Simulation summary

Q: What does optPBE-vdW give for a neutral Hf vacancy (site 1 of 2) in Hf2WIrO8 (Cmm2) (24-atom cell, from the pure elements) (remark: doubtful: it includes the strain energy of another functional's geometry)?
A: The formation energy is 9.0 eV.

Q: What does PBEsol+SOC give for a neutral H_i center in AgSnSb (No. 216) (24-atom host supercell, chemical potentials taken from the elemental phases)?
A: The formation energy is 1.0 eV.

Task: estimate the DFT-r2SCAN result for a neutral S interstitial in CdZn7S7Se (Pm) (32-atom cell, from the pure elements).
Answer: formation energy 2.0 eV

Q: What does r2SCAN+rVV10 give for a neutral Va_Ta center (site 1 of 2) in Ta3NbCo12 (No. 187) (48-atom host supercell, chemical potentials taken from the elemental phases) (remark: doubtful: the cells may be in different spin or electronic states, so their differences needn't come from the stated change)?
A: The formation energy is 2.3 eV.